Computed values

We ran DFT (r2SCAN) on Au<sub>4</sub>MgScZn<sub>2</sub> (R-3m) (R-3m-ordered, unlike-pair fraction 50%) and found that its V/N is 17.1 Å³/atom.
We ran MACE-MPA-0 (machine-learned potential) on Ru<sub>3</sub>V<sub>2</sub>Y (P4/mmm) and found that its V/N is 15.8 Å³/atom.
We ran MACE-MPA-0 (machine-learned potential) on SnZn4O5 (Immm) and found that its V/N is 11.4 Å³/atom.
We ran DFT (r2SCAN) on BaCd<sub>4</sub>GeSi<sub>2</sub> (P4/mmm) and found that its V/N is 23.6 Å³/atom.